First-principles data

nitrogen vacancy near the interface of (0001)-oriented GaN with Al₂O₃, 3.5 Å into the GaN from interface 2, the N face, (000-1), of GaN against Al2O3, at a site bonded to 4 Ga by HISS (remark: one site in one model; a metastable level in HSE06; the same calculation in HSE06 missed its lab check) => Fermi level position above the GaN VBM where the stable charge state changes between +2 and +1 1.03 eV, Fermi level position above the GaN VBM where the stable charge state changes between +1 and 0 3.62 eV, Fermi level position above the GaN VBM where the stable charge state changes between 0 and -1 3.56 eV
O vacancy near the SiO₂/GaN interface, polar faces of GaN, 4.1 Å into the amorphous SiO2 from interface 2, the N face, (000-1), of GaN against SiO2, at a site bonded to 2 Si by HISS (remark: one site in one model; the same calculation in HSE06 missed its lab check) => Fermi level position above the GaN VBM where the stable charge state changes between +2 and 0 1.39 eV